PBEsol run on Al2InN3 (space group P3m1), -4.5% biaxial strain in the (0001) plane finished: atomic volume = 11.2 Å^3/atom
PBE run on TaRuRhCo (space group Pmmm), at 5 GPa finished: calculated E_g = 0.00 eV
PBEsol run on Cu2InScO4 (space group C2/m) finished: effective mass of electrons = 0.52 m₀
MS2 run on hafnium(IV) sulfide (HfS2), 2D form, +0.75% biaxial strain in its plane finished: effective mass of electrons = 0.46 m₀
r²SCAN+rVV10 run on PbAs2S2Te2 (space group R-3m) (remark: without LO-TO splitting) finished: top zone-centre optical mode = 255 cm⁻¹
GW (G₀W₀@PBE) run on AuNa2P (space group Cmcm) finished: calculated lowest direct band-gap energy E_dir = 0.578 eV
optB88-vdW run on Sr3BAsO3 (space group P63/mmc) finished: calculated lowest direct band-gap energy E_dir = 2.115 eV
rSCAN run on In2Zr3Sr3C2 (space group P-4m2) (remark: doubtful: it includes the strain energy of another functional's geometry) finished: formation energy per atom = -0.16 eV/atom